Task: estimate the r2SCAN meta-GGA result for In₂ZnIrBa [P4/mmm].
Answer: n(Ba 5p) per atom summed over filled states 5.9, barium 5p band centre (filled states only, Fermi level at zero) -14.37 eV, n(Ir 5d) per atom summed over filled states 8.2, iridium 5d band centre (filled states only, Fermi level at zero) -3.03 eV, n(Zn 3d) per atom summed over filled states 10 and zinc 3d band centre (filled states only, Fermi level at zero) -7.20 eV

Task: estimate the r2SCAN meta-GGA result for Sn₂Mg₂Ba [P4/nmm].
Answer: n(Ba 5p) per atom summed over filled states 6.0, barium 5p band centre (filled states only, Fermi level at zero) -13.98 eV, n(Sn 5s) per atom summed over filled states 1.7, tin 5s band centre (filled states only, Fermi level at zero) -7.18 eV, n(Sn 5p) per atom summed over filled states 4.0 and tin 5p band centre (filled states only, Fermi level at zero) -1.94 eV

Q: What does r2SCAN meta-GGA give for Ag₅SF₄ [I4/m]?
A: The n(Ag 4d) per atom summed over filled states is 9.8, the silver 4d band centre (filled states only, Fermi level at zero) is -2.57 eV, the n(S 3p) per atom summed over filled states is 4.8, the sulfur 3p band centre (filled states only, Fermi level at zero) is -3.70 eV, the n(F 2p) per atom summed over filled states is 5.7 and the fluorine 2p band centre (filled states only, Fermi level at zero) is -4.25 eV.

Task: estimate the r2SCAN meta-GGA result for SnIn₃Pd₄ [Im3̄m].
Answer: n(Pd 4d) per atom summed over filled states 9.4, palladium 4d band centre (filled states only, Fermi level at zero) -3.37 eV, n(In 5s) per atom summed over filled states 1.0, indium 5s band centre (filled states only, Fermi level at zero) -6.53 eV, n(In 5p) per atom summed over filled states 2.1 and indium 5p band centre (filled states only, Fermi level at zero) -3.99 eV